According to RPBE ΔSCF on r²SCAN+rVV10 geometries, a Ru atom (bonded to 7 C, and to 2 Al and 2 Ru of the surface) of intact adsorbed Ru(EtCp)2 on clean RuAl(110) slab (areal coverage of 1.00 per square nanometer) (remark: not checked against measurements; partly dissociated, with a bond stretched by over 18%; at best metastable, as a reacted form is lower; less sure for a transition metal in a compound) has a core-level Ru 3d5/2 binding-energy shift (relative to Ru bonded to 10 C in gaseous Ru(EtCp)2, after adding the adsorbate-free surface's work function) of -1.12 eV.